Relaxed structures from a DFT study of an Al vacancy near the interface of Al2O3 on Al0.25Ga0.75N(0001)

They can include metastable forms and reference structures, such as a clean host or a free molecule. Learned potentials proposed many of the starting structures, and made any amorphous part.

A periodic cell (Al141Ga112H8N150O158, charge -1, net moment 2 μB), relaxed in HSE06:
569
Lattice="11.037 11.47 0 -11.92 11.47 0 -0.3357 -0.4538 23.5157" pbc="T T T"
N -8.432 12.357 0.019
N 3.047 12.362 -0.002
N -6.347 14.651 0.044
N 5.133 14.658 0.026
N 2.526 4 0.122
N -0.53 4.797 0.119
N -3.638 5.499 0.07
N 0.798 10.095 0.057
N 2.086 15.478 0.107
N -0.972 16.269 0.117
N -4.08 16.968 0.072
N 0.357 21.564 0.066
N 0.354 1.685 0.207
N 4.71 6.291 0.201
N -4.561 8.597 0.19
N 6.921 8.594 0.181
N 3.946 9.332 0.246
N -0.095 13.159 0.18
N -3.201 13.871 0.156
N 8.281 13.873 0.154
N 4.266 17.764 0.209
N 1.731 7.081 0.271
N -1.442 7.848 0.324
N -7.534 9.332 0.258
N -2.37 10.925 0.325
N 9.113 10.925 0.327
N -5.389 11.636 0.324
N 6.097 11.638 0.295
N 1.291 18.556 0.284
N -1.882 19.317 0.327
Ga 2.565 10.636 0.746
Al -6.75 12.931 0.732
Al 4.734 12.934 0.714
Ga -9.74 13.651 0.729
Ga 1.732 13.657 0.708
Ga -4.575 15.192 0.692
Ga 6.901 15.193 0.691
Ga -1.007 3.009 0.757
Ga 1.219 5.257 0.808
Ga -1.911 6.004 0.812
Ga -4.944 6.766 0.785
Al 3.482 7.574 0.836
Ga 0.353 8.355 0.846
Al 5.668 9.845 0.846
Ga -8.916 10.626 0.764
Ga -0.527 11.35 0.798
Ga -1.446 14.479 0.755
Ga -7.603 15.937 0.77
Ga 3.873 15.934 0.771
Ga 0.78 16.726 0.809
Ga -2.351 17.473 0.812
Ga -5.385 18.238 0.783
Ga -0.968 22.812 0.812
Ga -2.814 9.097 0.903
Ga 8.664 9.097 0.901
Al -5.817 9.838 0.867
Al -3.64 12.192 0.886
Al 7.837 12.193 0.88
Al 3.042 19.045 0.853
Ga -0.089 19.825 0.856
N 4.742 12.87 2.635
N -0.967 2.974 2.708
N 4.309 4.493 2.728
N -4.961 6.802 2.739
N 6.514 6.806 2.739
N 3.389 7.559 2.718
N 5.665 9.901 2.725
N -8.932 10.671 2.724
N 2.553 10.683 2.707
N -0.535 11.381 2.735
N -6.755 12.867 2.675
N -9.771 13.641 2.704
N 1.691 13.652 2.66
N -1.414 14.446 2.705
N -4.53 15.201 2.691
N 6.951 15.201 2.685
N 3.868 15.959 2.726
N 2.952 19.033 2.738
N 1.235 5.305 2.761
N -1.87 6.019 2.765
N 0.394 8.31 2.783
N -2.755 9.095 2.819
N 8.72 9.095 2.815
N -5.823 9.893 2.752
N 10.944 11.374 2.753
N -3.683 12.157 2.763
N 7.799 12.158 2.757
N 0.792 16.778 2.757
N -2.316 17.489 2.765
N -0.054 19.782 2.795
Ga 2.544 3.978 3.347
Ga 3.861 9.386 3.292
Al -5.421 11.655 3.341
Al 6.052 11.664 3.333
Al -8.482 12.403 3.339
Al 3.003 12.437 3.348
Ga -6.287 14.667 3.322
Ga 5.188 14.656 3.333
Ga 0.359 1.701 3.357
Ga -0.535 4.751 3.383
Ga -3.653 5.504 3.36
Ga 4.743 6.29 3.354
Al 1.678 7.05 3.372
Ga -1.408 7.812 3.386
Ga -4.527 8.58 3.41
Ga 6.945 8.59 3.408
Ga -7.615 9.366 3.352
Ga 0.826 10.135 3.361
Ga -2.312 10.896 3.397
Ga 9.156 10.895 3.395
Ga -0.073 13.175 3.353
Ga -3.188 13.951 3.357
Ga 8.284 13.951 3.354
Ga 2.101 15.437 3.356
Ga -0.974 16.222 3.382
Ga -4.096 16.979 3.36
Ga 4.305 17.749 3.357
Al 1.235 18.516 3.378
Ga -1.857 19.281 3.385
Ga 0.362 21.589 3.401
N 4.048 9.178 5.197
N -5.406 11.65 5.241
N 6.083 11.658 5.233
N 3.004 12.572 5.152
N 0.311 1.724 5.315
N -2.693 2.481 5.313
N 2.541 3.973 5.301
N -0.554 4.706 5.343
N -3.666 5.551 5.312
N -6.686 6.32 5.311
N 4.793 6.296 5.313
N 1.659 7.025 5.276
N -1.455 7.828 5.337
N -7.642 9.39 5.302
N -10.657 10.134 5.346
N 0.556 10.051 5.262
N -2.323 10.849 5.349
N 9.171 10.844 5.348
N -8.519 12.368 5.257
N -0.137 13.208 5.308
N -3.142 13.953 5.316
N -6.277 14.679 5.281
N 5.228 14.705 5.282
N 2.082 15.486 5.3
N -1.002 16.188 5.341
N -4.115 17.018 5.314
N 1.217 18.522 5.276
N -1.884 19.313 5.335
N -4.492 8.565 5.359
N 7.002 8.563 5.358
Ga 2.093 2.19 5.948
Al -0.978 2.958 5.948
Ga -4.066 3.739 5.919
Ga 4.319 4.495 5.896
Ga -1.883 6.021 5.927
Al -4.952 6.806 5.91
Al 6.525 6.811 5.912
Ga -8.052 7.58 5.914
Al -2.744 9.09 5.935
Al 8.739 9.09 5.933
Ga -5.849 9.868 5.914
Ga 5.668 9.903 5.941
Al -8.93 10.632 5.925
Ga -3.644 12.158 5.927
Ga 7.835 12.16 5.924
Ga -6.748 12.897 5.902
Ga 4.683 12.891 5.885
Ga 1.687 13.64 5.928
Al -1.414 14.438 5.946
Ga -4.507 15.207 5.919
Ga 3.872 15.965 5.88
Ga -2.321 17.502 5.922
Ga -0.095 19.804 5.938
Ga -0.094 -0.077 5.964
Ga 1.217 5.242 5.957
Ga 3.407 7.536 5.954
Ga 0.339 8.28 5.977
Ga -0.553 11.443 5.994
Ga 0.777 16.735 5.951
N 4.269 4.49 7.837
N -4.947 6.808 7.799
N 6.53 6.807 7.801
N -2.728 9.1 7.832
N 8.753 9.101 7.83
N -8.913 10.608 7.827
N 4.717 12.915 7.848
N 3.826 15.967 7.829
N -0.059 -0.049 7.923
N 2.056 2.227 7.926
N -0.981 2.905 7.86
N -4.04 3.702 7.874
N 1.25 5.223 7.933
N -1.865 6.009 7.869
N -8.048 7.624 7.87
N 3.43 7.606 7.885
N 0.338 8.3 7.905
N -5.896 9.877 7.863
N 5.587 9.875 7.871
N -0.514 11.425 7.933
N -3.642 12.179 7.887
N 7.841 12.177 7.885
N -6.763 12.915 7.854
N 1.61 13.703 7.919
N -1.425 14.38 7.859
N -4.485 15.172 7.873
N 0.805 16.703 7.93
N -2.305 17.486 7.865
N -0.094 19.789 7.889
N 2.55 10.575 7.987
Ga -6.724 6.292 8.409
Ga 4.759 6.295 8.424
Ga -4.519 8.617 8.438
Ga 6.958 8.621 8.442
Ga -6.293 14.704 8.442
Ga 5.176 14.694 8.428
Al 0.327 1.69 8.543
Al -2.734 2.45 8.458
Al 2.571 3.969 8.483
Ga -0.575 4.718 8.508
Ga -3.642 5.52 8.468
Ga 1.677 7.054 8.527
Ga -1.427 7.791 8.515
Al -7.623 9.377 8.467
Al 3.832 9.392 8.473
Ga -10.672 10.097 8.536
Ga 0.833 10.1 8.531
Ga -2.286 10.889 8.506
Ga 9.189 10.89 8.499
Ga -5.421 11.662 8.502
Ga 6.044 11.669 8.5
Ga 2.935 12.343 8.457
Ga -8.526 12.391 8.51
Al -0.102 13.163 8.541
Al -3.17 13.921 8.459
Al 2.128 15.431 8.468
Ga -1.013 16.19 8.502
Ga -4.08 16.995 8.467
Ga 1.237 18.523 8.507
Ga -1.863 19.266 8.505
N -2.702 2.472 10.343
N -6.709 6.279 10.333
N 4.772 6.27 10.344
N -3.144 13.942 10.344
N 2.652 3.977 10.396
N -3.67 5.536 10.419
N -4.542 8.698 10.374
N 6.946 8.694 10.378
N -7.626 9.414 10.366
N 3.876 9.39 10.393
N 9.216 10.884 10.448
N -6.316 14.737 10.38
N 5.162 14.741 10.372
N 2.209 15.455 10.388
N -4.108 17.006 10.418
N 0.303 1.682 10.497
N -0.604 4.697 10.48
N 1.693 7.023 10.498
N -1.424 7.755 10.462
N -10.628 10.045 10.504
N 0.826 10.032 10.529
N -2.272 10.885 10.455
N -5.461 11.675 10.465
N 6.022 11.674 10.468
N -8.553 12.361 10.482
N 2.928 12.374 10.485
N -0.14 13.154 10.498
N -1.046 16.171 10.476
N 1.252 18.5 10.484
N -1.856 19.23 10.454
Ga -4.079 3.714 10.911
Ga 1.232 5.198 10.896
Ga -4.514 15.187 10.917
Ga 0.793 16.667 10.887
Al -1.024 2.932 11.042
Al 4.384 4.558 10.991
Ga -4.976 6.865 10.957
Ga 6.505 6.866 10.96
Ga -7.982 7.595 10.968
Ga 3.5 7.595 10.982
Ga -2.732 9.108 11.002
Ga 8.75 9.108 10.998
Al -5.886 9.906 10.985
Al 5.596 9.903 10.993
Ga -6.796 12.981 11.027
Ga 4.672 12.982 11.014
Al -1.46 14.402 11.038
Al 3.941 16.029 10.978
Ga 2.084 2.228 11.065
Al -8.925 10.6 11.11
Al 2.553 10.601 11.072
Ga -3.64 12.16 11.056
Ga 7.836 12.159 11.053
Ga 1.651 13.695 11.051
Ga -0.1 19.725 11.143
Ga -1.945 6.008 11.172
Ga 0.336 8.258 11.153
Ga -11.981 11.286 11.181
Ga -0.501 11.284 11.186
Ga -2.38 17.48 11.169
H -3.616 12.202 12.597
H 7.896 12.2 12.593
O 1.153 4.983 12.728
O -4.872 7.349 12.724
O 6.605 7.341 12.728
O -6.145 9.906 12.727
O 5.351 9.901 12.739
O 6.899 14.843 12.749
O 4.295 16.231 12.749
O 0.705 16.458 12.721
O -7.597 7.479 12.772
O 3.883 7.467 12.786
O -2.406 8.961 12.828
O -7.178 13.487 12.849
O 4.31 13.493 12.849
O -4.582 14.839 12.753
O -7.184 16.222 12.759
O -2.846 20.43 12.823
O -1.071 2.974 12.871
O -8.885 10.788 12.908
O 2.594 10.787 12.898
O -1.512 14.446 12.868
O 1.881 2.421 12.992
O -2.474 6.111 13.01
O -0.254 10.738 13.007
O 1.443 13.898 12.989
O -2.913 17.585 13.007
O -0.204 19.346 13.049
O -0.679 22.197 12.991
O 0.232 7.871 13.061
Al -3.314 7.647 13.557
Al -6.225 14.849 13.628
Al 5.254 14.854 13.621
Al -3.758 19.118 13.555
Al -2.722 2.847 13.747
Al 0.515 3.552 13.666
Al -6.151 8.29 13.691
Al 5.326 8.288 13.694
Al -3.157 14.318 13.747
Al 0.083 15.015 13.657
Al 3.997 6.031 13.806
Al 0.836 6.368 13.789
Al -7.31 10.732 13.832
Al 4.166 10.727 13.822
Al 3.554 17.507 13.794
Al 0.393 17.84 13.783
Al -0.897 9.2 13.943
Al -1.341 20.664 13.941
Al -8.59 13.626 13.985
Al 2.895 13.626 13.975
Al -10.336 11.151 14.189
Al 1.149 11.153 14.18
O -0.367 5.361 14.607
O -3.22 12.748 14.624
O 8.255 12.749 14.627
O -0.81 16.845 14.609
O 1.969 17.639 14.646
O 2.41 6.16 14.655
Al -2.148 5.704 14.796
O -4.508 8.559 14.755
O 6.972 8.556 14.756
O -6.369 11.866 14.817
O 5.107 11.859 14.815
O 3.714 14.996 14.846
Al -2.588 17.178 14.794
O -6.371 6.778 14.912
O 5.109 6.771 14.922
O -7.229 9.304 14.865
O 4.245 9.3 14.865
O -7.765 14.989 14.852
O -1.892 7.598 14.995
O -8.813 12.153 14.996
O 2.667 12.158 14.993
O -2.893 15.426 15.049
O -2.331 19.074 14.992
O 0.446 0.797 15.067
O -2.452 3.953 15.051
O 0.755 9.652 15.126
O -1.992 10.192 15.123
O 9.486 10.194 15.115
O 0.012 12.271 15.069
O -5.222 14.377 15.086
O 6.256 14.377 15.081
O 0.312 21.119 15.126
Al -1.738 11.915 15.255
Al 9.731 11.915 15.26
O 0.841 3.348 15.401
Al -4.866 12.55 15.433
Al 6.606 12.549 15.429
O 0.394 14.826 15.396
O -3.956 5.847 15.538
O -4.394 17.319 15.539
Al -3.463 9.537 15.838
Al 8.017 9.536 15.836
Al -4.965 7.236 16.005
Al 6.515 7.236 16.008
Al -3.975 4.133 16.182
Al -4.413 15.605 16.183
Al -0.12 4.737 16.33
Al 4.075 12.217 16.349
Al -0.56 16.212 16.326
Al 2.358 6.34 16.424
O -4.203 11.004 16.403
O 7.28 11.005 16.402
Al -7.398 12.219 16.354
Al 1.918 17.813 16.417
Al 0.553 1.927 16.559
Al -7.447 9.025 16.554
Al 4.03 9.023 16.552
Al 0.113 13.401 16.555
Al -7.561 15.322 16.593
Al 3.916 15.323 16.587
O -8.962 8.096 16.728
O 2.514 8.093 16.732
O -1.163 1.279 16.783
O -1.731 5.688 16.824
Al 0.991 9.108 16.771
O -1.604 12.754 16.776
O -2.172 17.162 16.826
Al 0.55 20.575 16.773
O 0.747 6.126 16.884
Al -1.836 7.469 16.91
O 0.307 17.602 16.881
Al -2.276 18.941 16.91
O -3.492 8.172 16.983
O -5.761 12.798 17.033
O 5.716 12.796 17.03
O -3.932 19.644 16.984
O -8.096 13.728 17.141
O 3.382 13.729 17.14
O -6.167 7.944 17.221
O 5.311 7.943 17.223
O -5.985 15.878 17.236
O 5.493 15.879 17.233
O 3.275 5.107 17.293
O -0.669 8.769 17.302
O -7.523 10.656 17.298
O 3.954 10.654 17.295
O 2.834 16.58 17.286
O -1.111 20.243 17.302
O -0.205 3.407 17.554
O -0.646 14.881 17.552
O -2.984 3.699 17.668
O -3.425 15.17 17.667
Al -4.75 11.748 17.926
Al 6.728 11.749 17.923
Al -2.303 13.853 17.949
Al -1.865 2.381 17.952
O -10.41 12.794 18
O 1.066 12.799 18
O -9.913 9.802 18.362
O 1.564 9.803 18.36
Al -2.398 5.241 18.559
O -3.428 12.571 18.643
O 8.049 12.569 18.645
Al -2.838 16.712 18.558
Al -8.654 13.703 18.818
Al 2.831 13.708 18.82
O -1.754 7.114 18.864
Al -6.414 7.585 18.942
Al 5.064 7.582 18.944
O -2.193 18.589 18.866
Al -1.2 9.207 18.975
Al -1.64 20.675 18.977
O -5.576 10.704 19.087
O 5.903 10.701 19.082
Al -10.399 11.382 19.102
Al 1.078 11.385 19.097
Al -6.031 16.014 19.057
Al 5.448 16.017 19.054
O 2.103 3.589 19.217
Al 2.925 5.217 19.245
O -2.797 10.016 19.217
O 8.684 10.016 19.217
Al -7.396 10.568 19.213
Al 4.082 10.567 19.208
O -0.636 10.922 19.181
O 1.664 15.064 19.215
Al 2.486 16.692 19.241
O -1.075 22.391 19.186
Al 0.274 3.363 19.338
O 4.647 5.919 19.304
O -7.74 8.731 19.262
O 3.738 8.729 19.261
Al -0.165 14.835 19.334
O 4.207 17.392 19.296
O 1.684 6.561 19.362
O 1.243 18.034 19.36
O -0.926 2.061 19.483
O -0.836 4.842 19.496
Al 1.941 8.366 19.524
O -8.524 11.992 19.471
O 2.956 11.994 19.465
O -1.366 13.533 19.48
O -7.137 14.664 19.535
O 4.345 14.668 19.533
O -1.278 16.314 19.494
Al 1.501 19.836 19.529
O -3.95 5.119 19.575
Al -2.076 11.862 19.564
Al 9.402 11.859 19.566
O -4.392 16.587 19.576
Al -0.187 6.572 19.691
Al -4.373 9.602 19.727
Al 7.108 9.601 19.723
Al -0.626 18.042 19.693
O -4.993 8.015 19.811
O 6.488 8.012 19.808
O 0.116 8.426 19.954
O -0.323 19.898 19.958
O -10.338 11.122 21.02
O 1.14 11.122 21.01
O 0.541 3.53 21.22
O 3.042 5.034 21.174
O -7.501 10.528 21.191
O 3.979 10.527 21.18
O -5.212 13.474 21.226
O 6.27 13.48 21.219
O 0.1 15.002 21.214
O 2.603 16.513 21.169
O -9.434 8.589 21.348
O 2.043 8.588 21.341
O -2.64 11.997 21.289
O 8.84 11.996 21.29
O -8.521 13.669 21.429
O 2.956 13.674 21.414
Al -6.701 14.325 21.424
Al 4.78 14.33 21.427
O -6.131 16.148 21.421
O 5.346 16.157 21.42
O -2.549 3.769 21.479
Al -3.895 5.046 21.518
O -0.674 6.286 21.455
O -4.252 9.674 21.496
O 7.232 9.671 21.493
Al 2.737 11.846 21.54
O -2.991 15.235 21.479
Al -4.335 16.513 21.518
O -1.112 17.756 21.456
O -3.47 6.844 21.606
O -6.664 7.559 21.602
O 4.816 7.556 21.596
O -1.464 9.196 21.619
Al 0.47 9.519 21.625
Al -8.742 11.842 21.552
O -3.907 18.31 21.605
O -1.902 20.665 21.624
Al 0.029 20.988 21.632
Al -0.893 4.465 21.719
Al 1.795 15.029 21.744
Al -1.333 15.934 21.718
Al 2.234 3.554 21.753
Al -4.863 7.992 21.761
Al 6.619 7.989 21.755
Al -3.597 13.508 21.778
Al 7.883 13.51 21.776
Al 4.464 5.81 21.851
Al -7.814 8.922 21.908
Al 3.665 8.922 21.897
Al 4.02 17.283 21.859
Al -1.859 7.459 22.015
Al -2.74 10.393 22.024
Al 8.741 10.393 22.025
Al -2.298 18.927 22.017
H 0.011 1.21 22.703
H -0.449 12.686 22.677
H 1.36 6.646 22.768
H -5.695 11.161 22.816
H 5.799 11.164 22.788
H 0.927 18.125 22.781
